DFT results

Task: estimate the HSE06 result for a neutral missing N atom in a sheet of CuC₃NH₄I (simulation box of 40 atoms) (remark: doubtful).
Answer: calculated largest eigenvalue gap in the neighborhood of the Fermi level 1.323 eV